wurtzite AlN in P63mc, C on Al's site, charge -1, C relaxed off the site, no free-carrier scattering, 1e20 defects/cm³, 300 K, relaxation-time approximation by HSE06 (partly with r²SCAN force constants) + T-matrix and Boltzmann transport (remark: the same calculation in r2SCAN missed its lab check on dopants that give free carriers; the defect's scattering is probably a little low) -> ν at 50% cumulative κL 3.3 THz, MFP below which phonons contribute 50% of the lattice thermal conductivity 560 nm
wurtzite BeO in P63mc, No. 186, nitrogen dopant on an oxygen site, charge 0, 1 unpaired e⁻, defect conc. 1E20/cm³, temp. 300 K, BTE-RTA by HSE06 (partly with r²SCAN force constants) + T-matrix and Boltzmann transport (remark: the same calculation in r2SCAN missed its lab check; leaves out scattering by the defect's spin or reorientation) -> ν at 50% cumulative κL 10 THz, MFP below which phonons contribute 50% of the lattice thermal conductivity 61 nm